Relaxed structures from a DFT study of these cases:
- an As vacancy with added 2 H near the interface of Al2O3 on Ga-terminated GaAs(001)
- an As vacancy near the interface of Al2O3 on Ga-terminated GaAs(001)

They can include metastable forms and reference structures, such as a clean host or a free molecule. Learned potentials proposed many of the starting structures, and made any amorphous part.

A periodic cell (Al56As47Ga56H4O95, charge +3), relaxed in r2SCAN:
258
Lattice="11.3358 0 0 0 11.3358 0 -0.0466 0.1965 31.2178" pbc="T T T"
Ga 8.651 8.698 0.177
Ga 8.163 2.732 0.272
O 1.765 4.124 0.263
Ga 5.78 5.484 0.347
Ga 2.559 8.828 0.27
Ga 0.108 11.263 0.327
Ga 5.266 0.478 0.509
Ga 2.863 2.915 0.998
As 9.793 4.3 1.404
As 1.238 7.161 1.495
As 7.033 7.276 1.483
As 4.082 10.078 1.724
As 9.865 10.078 1.752
As 1.314 1.357 1.913
As 6.951 1.476 1.895
As 4.353 4.456 1.987
Ga 8.431 5.762 2.914
Ga 11.203 2.986 2.996
Ga 2.671 5.863 3.049
Ga 5.584 8.622 3.003
Ga 11.271 8.557 3.054
Ga 8.427 0.064 3.213
Ga 2.757 0.039 3.299
Ga 5.688 2.985 3.346
As 9.814 7.155 4.448
As 9.82 1.597 4.519
As 1.296 4.378 4.462
As 4.132 7.26 4.474
As 6.959 9.987 4.539
As 4.169 1.54 4.619
As 7.109 4.469 4.578
As 1.29 9.958 4.587
Ga 11.231 0.136 5.905
Ga 2.704 2.981 5.931
Ga 5.561 5.839 5.886
Ga 11.234 5.786 5.896
Ga 8.41 8.573 5.896
Ga 5.582 0.11 5.979
Ga 8.451 3.002 5.973
Ga 2.75 8.617 5.972
As 4.151 4.411 7.316
As 9.814 10.039 7.31
As 1.295 1.548 7.36
As 7.006 1.567 7.351
As 9.844 4.411 7.396
As 1.305 7.205 7.355
As 6.965 7.225 7.358
As 4.13 10.062 7.397
Ga 8.432 0.141 8.719
Ga 5.552 2.979 8.719
Ga 2.739 5.809 8.733
Ga 11.229 8.652 8.746
Ga 2.695 0.14 8.793
Ga 11.226 2.961 8.775
Ga 8.396 5.833 8.764
Ga 5.566 8.657 8.763
As 1.318 4.401 10.142
As 7.016 10.086 10.147
As 9.809 1.528 10.207
As 4.146 1.569 10.171
As 6.98 4.385 10.159
As 4.114 7.267 10.179
As 9.795 7.282 10.204
As 1.238 10.079 10.253
Ga 5.626 0.168 11.522
Ga 2.688 2.971 11.533
Ga 5.562 5.836 11.501
Ga 11.242 5.829 11.519
Ga 8.372 2.946 11.568
Ga 2.667 8.644 11.615
Ga 8.427 8.767 11.618
Ga 11.151 0.147 11.726
As 9.874 4.354 12.902
As 4.076 4.47 12.877
As 7.024 7.26 12.948
As 1.338 1.58 13.044
As 6.934 1.579 13.041
As 4.18 10.132 12.96
As 1.213 7.228 13.065
As 9.646 10.161 13.286
Ga 5.258 8.36 14.145
Ga 8.521 5.821 14.227
Ga 5.404 3.041 14.256
Ga 2.869 0.254 14.421
Ga 11.268 3.036 14.415
Ga 2.688 5.763 14.367
Ga 11.234 8.743 14.514
Ga 8.151 0.314 14.792
As 6.969 4.48 15.474
As 1.575 10.051 15.773
As 9.881 1.705 15.939
As 4.138 1.759 15.935
As 1.43 4.303 15.916
As 9.833 7.044 15.88
As 3.983 7.236 15.865
Ga 6.308 0.743 16.71
Ga 5.447 5.647 16.89
Ga 0.161 0.203 16.993
Ga 8.326 3.27 16.997
Ga 0.325 5.97 17.251
H 6.618 7.811 17.265
Ga 2.365 2.735 17.617
Ga 2.649 8.62 17.607
H 4.222 11.303 17.81
O 7.121 2.095 17.896
Ga 8.683 6.479 17.91
O 6.698 7.102 17.924
O 0.994 7.664 17.904
H 4.966 4.713 18.031
O 1.292 1.22 18.193
O 8.822 4.593 18.305
O 5.072 11.365 18.265
O 11.138 10.324 18.399
O 4.306 8.417 18.707
O 0.041 5.105 18.884
Al 11.165 8.619 18.862
O 2.825 3.889 19.028
O 9.653 7.588 19.085
O 2.269 9.979 19.191
Al 7.352 2.292 19.637
Al 5.792 7.601 19.64
Al 1.045 11.301 19.553
Al 10.079 4.049 19.676
Al 5.12 0.658 19.913
O 9.084 2.408 20.011
Al 3.731 9.483 20.016
O 6.386 3.748 20.124
Al 4.379 3.98 20.097
Al 1.404 4.764 20.129
O 6.829 0.658 20.206
O 4.95 6.036 20.228
O 0.318 3.185 20.339
O 1.941 6.59 20.335
O 7.391 6.829 20.309
O 4.35 2.14 20.547
O 6.107 9.2 20.521
O 0.075 8.656 20.643
Al 8.91 7.625 20.729
O 10.831 11.35 20.665
O 9.065 4.913 20.927
Al 7.244 5.153 20.873
O 4.167 10.961 20.949
O 1.819 0.871 20.99
O 8.777 9.348 21.073
Al 9.696 1.244 21.203
Al 3.497 6.545 21.151
Al 7.336 10.452 21.197
O 3.156 4.62 21.325
O 3.863 8.311 21.306
Al 0.619 7.093 21.448
O 0.305 5.307 21.623
Al 10.428 9.875 21.578
Al 0.894 2.221 21.668
Al 3.383 1.149 21.764
O 8.531 0.317 22.089
O 9.913 7.127 22.149
Al 5.145 9.144 22.357
O 10.71 1.892 22.523
Al 10.029 5.228 22.467
O 6.781 5.184 22.563
O 2.193 2.714 22.8
O 6.455 10.366 22.785
O 3.58 6.482 23.003
Al 3.038 4.428 23.107
O 1.094 7.651 23.061
O 6.146 7.794 23.097
O 6.675 2.091 23.251
O 9.027 3.833 23.337
O 10.824 9.761 23.278
O 4.037 0.77 23.363
Al 5.422 6.11 23.431
Al 7.235 3.758 23.564
O 3.806 9.344 23.631
Al 7.68 0.279 23.713
O 4.69 4.329 23.679
Al 10.71 7.555 23.881
Al 2.677 7.886 23.874
Al 9.847 2.413 23.992
O 10.708 5.764 24.065
Al 7.251 8.695 24.22
O 1.538 0.666 24.266
Al 5.355 1.536 24.272
Al 3.127 10.854 24.441
O 8.323 10.094 24.457
Al 0.427 10.65 24.487
Al 1.564 2.534 24.643
O 2.056 4.386 24.594
O 8.806 7.723 24.744
O 8.783 1.317 24.798
O 11.171 3.027 24.943
O 1.817 9.644 25
O 6.469 0.419 25.182
O 6.854 4.199 25.197
O 5.322 6.248 25.162
Al 10.878 4.735 25.448
O 4.706 2.58 25.514
Al 5.056 4.39 25.508
O 2.332 7.142 25.525
Al 9.531 9.363 25.533
O 11.061 8.188 25.562
O 6.173 8.905 25.676
O 10.646 10.765 25.836
O 4.031 11.37 25.9
Al 2.25 5.413 26.075
O 9.402 5.114 26.347
Al 1.364 8.454 26.27
Al 7.82 1.104 26.413
O 2.042 2.261 26.392
Al 5.868 7.299 26.43
Al 5.679 10.49 26.403
Al 3.719 1.686 26.618
Al 8.964 7.063 26.56
O 3.754 4.794 26.678
Al 7.638 4.534 26.771
O 0.632 5.172 26.77
O 7.351 6.477 26.898
O 7.944 2.737 27.016
O 8.89 8.891 27.102
O 4.597 7.21 27.621
Al 10.567 11.082 27.574
O 6.724 11.452 27.598
O 9.105 0.675 27.799
Al 0.874 2.29 27.803
O 6.021 4.485 27.779
O 2.096 9.016 27.782
O 4.818 9.82 27.859
O 0.722 0.545 28.047
O 10.673 3.143 28.001
O 9.975 6.903 28.019
Al 10.396 5.148 28.131
O 4.35 1.627 28.233
Al 4.463 5.511 28.287
Al 9.017 2.603 28.426
Al 3.738 8.512 28.431
O 11.019 9.682 28.518
O 8.581 4.483 28.706
Al 9.665 8.54 28.796
Al 4.787 11.264 28.83
O 2.929 5.457 29.05
Al 1.421 10.341 28.96
O 1.876 2.848 29.136
Al 7.682 11.433 29.232
Al 6.907 4.81 29.292
O 3.009 11.281 29.348
Al 3.138 1.716 29.56
O 0.055 5.309 29.625
O 5.614 5.956 29.741
O 8.426 9.826 29.714
Al 1.69 4.589 29.805
O 8.272 1.827 29.879
O 3.522 8.506 30.109
O 6.004 11.426 30.098
H 10.764 0.955 30.393
O 9.775 7.721 30.492
O 1.147 10.133 30.736
O 6.907 4.217 30.938
O 3.953 1.989 31.07
Ga 10.839 6.257 31.171

A periodic cell (Al56As47Ga56H4O95, charge +3), relaxed in HSE06:
258
Lattice="11.3358 0 0 0 11.3358 0 -0.0466 0.1965 31.2178" pbc="T T T"
O 1.862 4.176 0.208
Ga 8.675 8.706 0.185
Ga 8.176 2.743 0.273
Ga 2.567 8.829 0.26
Ga 0.137 11.272 0.339
Ga 5.794 5.49 0.363
Ga 5.276 0.48 0.497
Ga 2.899 2.938 0.975
As 9.822 4.299 1.421
As 1.266 7.158 1.503
As 7.068 7.278 1.498
As 4.11 10.072 1.725
As 9.906 10.074 1.763
As 1.359 1.376 1.916
As 6.976 1.47 1.894
As 4.39 4.451 2.014
Ga 8.474 5.769 2.937
Ga 11.248 2.994 3.021
Ga 5.63 8.632 3.021
Ga 2.715 5.872 3.07
Ga 11.321 8.561 3.073
Ga 8.478 0.072 3.219
Ga 2.808 0.055 3.307
Ga 5.739 2.985 3.368
As 9.879 1.592 4.541
As 1.357 4.379 4.488
As 9.873 7.158 4.469
As 4.194 7.257 4.499
As 4.234 1.538 4.643
As 7.168 4.468 4.605
As 1.35 9.965 4.603
As 7.031 9.989 4.558
Ga 11.305 0.142 5.941
Ga 5.633 5.844 5.929
Ga 11.301 5.795 5.922
Ga 8.491 8.581 5.93
Ga 5.674 0.123 6
Ga 2.781 2.987 5.963
Ga 8.523 3.002 6.003
Ga 2.823 8.629 5.993
As 1.391 1.547 7.397
As 7.086 1.58 7.4
As 4.232 4.404 7.368
As 9.929 4.406 7.42
As 1.386 7.206 7.381
As 7.063 7.223 7.397
As 9.903 10.043 7.361
As 4.243 10.059 7.403
Ga 2.848 0.151 8.803
Ga 8.522 0.153 8.767
Ga -0.012 2.972 8.808
Ga 5.654 2.998 8.802
Ga 2.816 5.812 8.775
Ga 8.493 5.816 8.808
Ga 0.005 8.658 8.798
Ga 5.673 8.669 8.797
As 9.916 1.55 10.236
As 1.411 4.403 10.207
As 9.909 7.25 10.243
As 4.233 7.253 10.202
As 7.095 10.105 10.201
As 4.26 1.562 10.258
As 7.072 4.422 10.26
As 1.466 10.058 10.256
Ga 0.057 0.169 11.62
Ga 2.816 3.003 11.606
Ga 8.473 2.951 11.638
Ga 0.018 5.825 11.618
Ga 5.626 5.876 11.622
Ga 8.524 8.743 11.61
Ga 5.767 0.199 11.655
Ga 2.861 8.611 11.687
As 4.237 4.434 13.03
As 9.909 4.408 12.994
As 9.985 10.087 13.023
As 1.456 1.6 13.07
As 1.453 7.193 13.143
As 7.079 7.318 13.058
As 4.35 10.075 13.116
As 7.1 1.584 13.166
Ga 0.003 3.058 14.436
Ga 8.426 5.732 14.401
Ga 11.276 8.595 14.448
Ga 8.601 0.106 14.488
Ga 2.976 0.281 14.481
Ga 5.645 3.112 14.481
Ga 2.746 5.62 14.518
As 5.84 8.785 14.639
As 1.478 10.108 15.671
As 9.916 1.685 15.843
As 9.897 7.072 15.841
As 6.793 4.736 15.852
As 4.134 1.803 16.007
H 3.696 6.567 16.019
As 1.357 4.367 16.06
Ga 7.312 10.192 16.089
Ga 4.789 7.659 16.628
Ga 8.207 3.127 16.864
Ga 0.188 0.313 17.018
Ga 5.967 0.575 17.041
Ga 8.453 8.391 17.271
Ga 0.143 6.031 17.384
Ga 2.407 2.783 17.639
Ga 2.187 9.062 17.704
O 7.013 1.926 17.83
H 6.378 6.25 17.797
O 6.057 7.149 18
O 0.836 7.766 17.984
O 3.992 8.668 18.013
O 1.36 1.232 18.239
H 3.8 0.405 18.284
O 11.22 10.402 18.439
O 8.698 3.784 18.501
O 4.644 11.431 18.645
O 9.403 7.972 18.899
Al 11.02 8.719 18.918
O 2.924 3.894 19.035
O 11.256 5.101 18.968
O 2.349 10.078 19.311
Al 7.564 2.466 19.438
Al 4.131 9.713 19.637
Al 1.056 11.329 19.636
Al 10.027 3.88 19.704
Al 5.767 7.522 19.849
O 6.105 9.367 20.023
O 6.346 3.721 20.077
O 6.901 0.731 20.202
Al 5.205 0.824 20.209
Al 4.355 3.996 20.207
Al 1.333 4.759 20.195
O 4.858 5.881 20.248
O 9.135 2.281 20.261
O 1.838 6.608 20.347
O 0.349 3.155 20.36
O 7.317 6.812 20.371
Al 8.852 7.629 20.606
O 11.275 8.607 20.661
O 4.304 2.195 20.807
Al 7.229 5.092 20.845
O 4.184 8.243 20.826
O 10.842 11.256 20.777
O 9.024 4.87 20.902
O 1.801 0.866 21.061
Al 3.415 6.551 21.086
O 8.673 9.306 21.107
Al 7.305 10.477 21.095
O 4.272 10.92 21.118
Al 9.7 1.123 21.35
O 2.983 4.623 21.353
Al 0.501 7.051 21.468
Al 10.313 9.802 21.649
Al 0.858 2.211 21.718
O 0.26 5.261 21.683
Al 3.323 1.112 21.876
O 9.846 7.088 22.059
O 8.523 0.198 22.165
Al 4.955 9.271 22.288
Al 9.951 5.212 22.445
O 6.712 5.159 22.535
O 10.716 1.836 22.619
O 6.4 10.317 22.683
O 2.133 2.671 22.88
O 3.534 6.648 22.894
O 6.015 7.856 22.974
Al 2.9 4.373 23.11
O 0.986 7.636 23.064
O 6.613 2.07 23.253
O 8.973 3.806 23.329
Al 5.335 6.16 23.341
O 3.974 0.739 23.447
O 10.708 9.659 23.352
Al 7.187 3.746 23.54
O 3.601 9.362 23.477
O 4.563 4.401 23.619
Al 7.619 0.279 23.718
Al 10.601 7.567 23.882
Al 2.551 7.888 23.874
Al 9.793 2.413 24.027
O 10.593 5.774 24.051
Al 7.143 8.728 24.119
O 1.46 0.615 24.306
Al 5.304 1.531 24.292
O 8.207 10.101 24.479
Al 0.35 10.593 24.515
Al 3.03 10.843 24.471
O 1.962 4.391 24.615
Al 1.482 2.512 24.687
O 8.735 7.745 24.69
O 8.719 1.311 24.807
O 11.105 3.033 24.983
O 1.75 9.592 25.016
O 5.291 6.274 25.075
O 6.4 0.414 25.179
O 6.774 4.173 25.172
Al 4.984 4.418 25.414
Al 10.83 4.758 25.438
O 4.61 2.598 25.471
O 2.268 7.124 25.521
Al 9.43 9.35 25.517
O 10.977 8.144 25.59
O 6.075 8.907 25.602
O 10.563 10.736 25.841
O 3.967 11.347 25.917
Al 2.202 5.406 26.111
O 9.348 5.108 26.338
Al 1.282 8.408 26.295
Al 7.777 1.096 26.419
O 1.99 2.246 26.411
Al 5.826 7.296 26.368
Al 5.634 10.478 26.392
Al 8.921 7.051 26.545
Al 3.675 1.682 26.609
O 3.748 4.815 26.623
Al 7.572 4.528 26.75
O 0.568 5.187 26.772
O 7.299 6.466 26.838
O 7.902 2.732 27.009
O 8.825 8.866 27.097
O 4.589 7.21 27.594
Al 10.513 11.054 27.579
O 6.687 11.438 27.583
O 9.058 0.661 27.8
Al 0.825 2.266 27.828
O 5.995 4.485 27.791
O 2.061 8.993 27.777
O 4.795 9.808 27.851
O 0.668 0.521 28.047
O 10.636 3.132 28.012
O 9.905 6.885 28.023
Al 10.349 5.138 28.133
O 4.328 1.625 28.213
Al 4.445 5.513 28.254
Al 8.973 2.612 28.421
Al 3.713 8.5 28.412
O 10.987 9.651 28.501
O 8.546 4.476 28.701
Al 9.625 8.521 28.791
Al 4.769 11.261 28.81
O 2.849 5.476 28.9
Al 1.395 10.325 28.95
O 1.855 2.836 29.131
Al 7.665 11.428 29.222
Al 6.874 4.803 29.296
O 2.986 11.281 29.315
Al 3.124 1.708 29.548
O 0.029 5.3 29.62
O 8.413 9.825 29.717
Al 1.679 4.602 29.756
O 5.552 5.916 29.755
O 8.256 1.829 29.877
O 3.507 8.501 30.088
O 5.988 11.427 30.076
H 10.779 0.978 30.416
O 9.777 7.72 30.492
O 1.15 10.132 30.727
O 6.934 4.245 30.949
O 3.956 1.98 31.049
Ga 10.846 6.26 31.172

A periodic cell (Al56As47Ga56H4O95, charge +3), relaxed in HSE06:
258
Lattice="11.3358 0 0 0 11.3358 0 -0.0466 0.1965 31.2178" pbc="T T T"
O 1.782 4.131 0.236
Ga 8.653 8.698 0.164
Ga 8.162 2.734 0.256
Ga 5.786 5.474 0.335
Ga 2.554 8.832 0.258
Ga 0.11 11.265 0.323
Ga 5.26 0.478 0.494
Ga 2.863 2.916 0.981
As 9.789 4.301 1.398
As 1.234 7.162 1.486
As 7.034 7.274 1.472
As 4.079 10.078 1.718
As 9.864 10.075 1.748
As 1.313 1.362 1.913
As 6.947 1.479 1.884
As 4.354 4.455 1.982
Ga 8.43 5.763 2.909
Ga 11.198 2.99 2.993
Ga 2.668 5.864 3.04
Ga 5.583 8.62 2.993
Ga 11.269 8.554 3.052
Ga 8.424 0.065 3.203
Ga 2.758 0.041 3.296
Ga 5.687 2.983 3.344
As 9.81 7.154 4.446
As 9.816 1.598 4.514
As 1.295 4.38 4.458
As 4.13 7.26 4.467
As 6.956 9.986 4.532
As 4.169 1.54 4.619
As 7.109 4.471 4.575
As 1.287 9.958 4.583
Ga 11.228 0.137 5.902
Ga 2.7 2.982 5.93
Ga 5.559 5.84 5.881
Ga 11.232 5.786 5.895
Ga 8.407 8.573 5.893
Ga 5.581 0.106 5.978
Ga 8.45 3.001 5.972
Ga 2.749 8.617 5.969
As 4.149 4.412 7.315
As 9.811 10.04 7.308
As 1.292 1.548 7.36
As 7.004 1.566 7.35
As 9.843 4.411 7.397
As 1.303 7.206 7.355
As 6.962 7.225 7.357
As 4.127 10.062 7.399
Ga 8.432 0.141 8.72
Ga 5.55 2.978 8.718
Ga 2.739 5.809 8.735
Ga 11.226 8.654 8.746
Ga 2.692 0.14 8.796
Ga 11.224 2.96 8.778
Ga 8.393 5.834 8.765
Ga 5.564 8.655 8.766
As 1.317 4.402 10.147
As 7.014 10.086 10.15
As 9.808 1.527 10.213
As 4.144 1.569 10.174
As 6.978 4.385 10.16
As 4.111 7.267 10.186
As 9.792 7.284 10.208
As 1.232 10.079 10.258
Ga 5.624 0.169 11.525
Ga 2.687 2.971 11.54
Ga 5.563 5.834 11.505
Ga 11.242 5.831 11.523
Ga 8.369 2.946 11.571
Ga 2.66 8.644 11.62
Ga 8.425 8.768 11.624
Ga 11.148 0.146 11.735
As 9.875 4.351 12.907
As 4.076 4.472 12.886
As 6.931 1.581 13.047
As 7.024 7.257 12.955
As 4.174 10.133 12.962
As 1.339 1.577 13.054
As 1.21 7.228 13.076
As 9.641 10.161 13.297
Ga 5.245 8.351 14.141
Ga 8.522 5.817 14.234
Ga 5.4 3.04 14.267
Ga 2.87 0.251 14.434
Ga 11.272 3.039 14.421
Ga 2.689 5.766 14.38
Ga 11.232 8.743 14.525
Ga 8.157 0.322 14.794
As 6.972 4.478 15.486
As 1.574 10.047 15.787
As 9.886 1.708 15.945
As 1.433 4.301 15.926
As 9.838 7.038 15.888
As 3.978 7.245 15.879
As 4.137 1.757 15.951
Ga 6.323 0.757 16.716
Ga 5.444 5.65 16.898
Ga 0.163 0.205 17.007
Ga 8.335 3.274 17.015
Ga 0.327 5.97 17.263
H 6.618 7.809 17.284
Ga 2.366 2.734 17.632
Ga 2.64 8.629 17.629
H 4.248 11.323 17.809
O 7.136 2.099 17.912
Ga 8.678 6.48 17.917
O 6.701 7.099 17.935
O 0.99 7.667 17.915
H 4.953 4.714 18.038
O 1.298 1.215 18.202
O 8.832 4.598 18.313
O 5.093 11.371 18.268
O 11.144 10.324 18.412
O 4.31 8.419 18.712
O 0.045 5.101 18.891
Al 11.159 8.619 18.869
O 2.826 3.885 19.043
O 9.645 7.591 19.087
O 2.276 9.971 19.203
Al 1.05 11.294 19.561
Al 7.357 2.298 19.651
Al 10.081 4.061 19.696
Al 5.786 7.603 19.658
Al 5.13 0.66 19.917
O 9.087 2.414 20.027
Al 3.745 9.482 20.024
O 6.384 3.75 20.132
Al 4.378 3.977 20.107
Al 1.401 4.764 20.139
O 6.835 0.663 20.215
O 4.955 6.032 20.238
O 7.386 6.836 20.32
O 0.32 3.19 20.352
O 1.948 6.581 20.351
O 4.354 2.137 20.547
O 6.104 9.205 20.531
O 0.069 8.648 20.647
Al 8.91 7.626 20.733
O 10.837 11.344 20.678
O 9.054 4.925 20.933
Al 7.23 5.161 20.879
O 4.167 10.966 20.941
O 1.821 0.873 20.992
O 8.776 9.35 21.069
Al 9.7 1.239 21.207
Al 3.504 6.538 21.164
Al 7.338 10.454 21.204
O 3.166 4.617 21.341
O 3.88 8.304 21.307
Al 0.62 7.09 21.45
O 0.286 5.315 21.613
Al 10.423 9.868 21.582
Al 0.895 2.218 21.673
Al 3.387 1.147 21.758
O 8.536 0.312 22.092
O 9.906 7.134 22.156
Al 5.158 9.137 22.365
O 10.708 1.892 22.525
Al 10.019 5.238 22.468
O 6.774 5.183 22.569
O 2.19 2.712 22.804
O 6.456 10.372 22.785
O 3.59 6.485 23.012
Al 3.048 4.419 23.12
O 1.1 7.649 23.057
O 6.155 7.795 23.114
O 6.674 2.091 23.26
O 9.023 3.836 23.335
O 10.822 9.746 23.282
O 4.037 0.774 23.358
Al 5.425 6.109 23.448
Al 7.231 3.758 23.567
O 3.808 9.344 23.625
Al 7.682 0.273 23.715
O 4.695 4.335 23.697
Al 10.719 7.561 23.875
Al 2.68 7.889 23.873
Al 9.841 2.415 23.987
O 10.706 5.77 24.059
Al 7.258 8.685 24.24
O 1.537 0.655 24.258
Al 5.356 1.53 24.277
Al 3.13 10.855 24.43
O 8.322 10.087 24.459
Al 0.43 10.637 24.485
Al 1.558 2.528 24.638
O 2.051 4.38 24.591
O 8.784 1.313 24.793
O 8.811 7.723 24.754
O 11.168 3.027 24.934
O 1.826 9.638 24.988
O 6.474 0.415 25.182
O 6.864 4.203 25.198
O 5.336 6.25 25.175
Al 10.882 4.736 25.436
O 4.712 2.579 25.515
Al 5.072 4.392 25.527
O 2.331 7.141 25.52
Al 9.539 9.358 25.528
O 11.069 8.191 25.553
O 6.181 8.902 25.688
O 10.651 10.758 25.832
O 4.039 11.374 25.883
Al 2.249 5.411 26.069
O 9.41 5.117 26.341
Al 1.368 8.455 26.26
Al 7.822 1.101 26.407
O 2.037 2.25 26.383
Al 5.878 7.297 26.442
Al 5.683 10.492 26.399
Al 3.717 1.684 26.607
Al 8.971 7.064 26.561
O 3.752 4.799 26.668
Al 7.65 4.535 26.771
O 0.631 5.168 26.758
O 7.362 6.479 26.908
O 7.943 2.732 27.006
O 8.905 8.89 27.1
O 4.6 7.219 27.623
Al 10.563 11.074 27.57
O 6.725 11.452 27.592
O 9.103 0.671 27.787
Al 0.868 2.286 27.794
O 6.011 4.49 27.753
O 2.094 9.022 27.769
O 4.814 9.827 27.849
O 0.713 0.544 28.043
O 10.67 3.141 27.992
O 9.983 6.901 28.013
Al 10.399 5.145 28.113
O 4.345 1.626 28.221
Al 4.449 5.519 28.274
Al 9.014 2.601 28.412
Al 3.733 8.522 28.421
O 11.022 9.682 28.516
O 8.565 4.479 28.679
Al 9.673 8.538 28.791
Al 4.786 11.27 28.817
O 2.906 5.466 29.013
Al 1.42 10.343 28.952
O 1.875 2.846 29.119
Al 7.681 11.433 29.221
Al 6.892 4.804 29.268
O 3.007 11.282 29.329
Al 3.132 1.712 29.544
O 0.045 5.3 29.615
O 5.594 5.932 29.73
O 8.425 9.829 29.708
Al 1.686 4.59 29.782
O 8.278 1.827 29.867
O 3.511 8.514 30.094
O 6.001 11.43 30.085
H 10.764 0.967 30.394
O 9.774 7.72 30.482
O 1.153 10.145 30.727
O 6.916 4.223 30.916
O 3.941 1.981 31.056
Ga 10.837 6.254 31.158
